m-hafnium(IV) oxide, Mg on the Hf site adjacent to an interstitial Li atom, net charge -1 e by r2SCAN meta-GGA (remark: such values missed their lab check) → initial-state ΔBE(O 1s) vs. defect-free crystal (single atom at r = 1.7 Å from defect center) -0.58 eV, initial-state ΔBE(O 1s) vs. defect-free crystal (single atom at r = 1.8 Å from defect center) -0.65 eV, initial-state ΔBE(O 1s) vs. defect-free crystal (single atom at r = 1.9 Å from defect center) -0.52 eV, initial-state ΔBE(O 1s) vs. defect-free crystal (single atom at r = 2.5 Å from defect center) -0.76 eV, initial-state O 1s BE shift vs. pristine bulk (one atom at 2.8 Å from the defect center, lower-valued of 2 distinct environments there) -0.64 eV, O 1s BE(defective) − BE(pristine), initial state only, single atom, higher-valued of 2 kinds of site at 2.8 Å from the defect centre -0.45 eV